Compound; Case; Theory; Remark; log10(rate/s⁻¹) per free site from the gas at 1 Torr, 100 °C; log10(rate/s⁻¹) per free site from the gas at 1 Torr, 200 °C; log10(rate/s⁻¹) per free site from the gas at 1 Torr, 300 °C; log10(rate/s⁻¹) per free site from the gas at 1 Torr, 400 °C; log10 k (s⁻¹) for barrier crossing from the adsorbed state, 100 °C; log10 k (s⁻¹) for barrier crossing from the adsorbed state, 200 °C
α-cristobalite SiO2(101) terminated by 4.9 non-geminal single silanol groups per nm²; "reaction O-Mn(EtCp)* + NH3 → O-Mn(NH2)* + EtCpH (co-reactant's ligand exchange; following O-H* + Mn(EtCp)2 → O-Mn(EtCp)* + EtCpH; the grafted Mn is bonded to one O and one OH of the surface), 1.63 nm² supercell"; transition-state theory on RPBE//r2SCAN+rVV10; "r2SCAN+rVV10 missed its lab check on barriers; a lower path may exist"; -6.6; -4.8; -3.6; -2.8; 0.0; 2.6